Calculated properties

thenardite-type Ag2SO4, valence-band holes by r2SCAN with spin–orbit coupling → maximum power factor divided by relaxation time at 300 K 19 ×10¹⁰ W/(m K² s), maximum power factor divided by relaxation time at 600 K 32 ×10¹⁰ W/(m K² s), maximum power factor divided by relaxation time at 900 K 36 ×10¹⁰ W/(m K² s)